DFT-PBEsol predicts that Rb$_{3}$Tl$_{3}$Cl$_{2}$Br$_{4}$ in Cm, monoclinic (remark: doubtful) has a hole mass (harmonic mean over directions) of 1.616 m_e.
mBEEF predicts that the Ta$_{Ni}$ defect in Ba$_{3}$NiO$_{4}$ in R$\bar{3}$c, rhombohedral (1 out of 4) has a net spin moment of the cell of 5 μB and a largest spin moment on one atom of 1.370 μB.
DFT (r2SCAN) predicts that AgSbTe$_{2}$ in P$\bar{3}$m1, trigonal has a lattice constant a of 4.296 Å and a lattice constant c of 21.23 Å.
hybrid DFT (HSE06) gives Sc$_{2}$CrH$_{6}$ in Fm$\bar{3}$m, cubic a theoretical band gap of 1.4 eV.